DFT results

DFT-r2SCAN gives a neutral O vacancy defect in cuspidine-type Pr4Ga2O9 (under oxygen-rich conditions) a formation energy of 4.15 eV.
DFT-r2SCAN gives a neutral O vacancy defect in Cu15V9O32 (space group C2/m) (under oxygen-rich conditions) a formation energy of 3.42 eV.
DFT-r2SCAN gives a neutral Co vacancy defect in Sc3Co4Al8 (space group Fm-3m) (under cobalt-rich conditions) a formation energy of -0.25 eV.
DFT-r2SCAN predicts that a neutral Ta vacancy defect in monoclinic lanthanum orthotantalate (under tantalum-rich conditions) has a formation energy of 15.30 eV.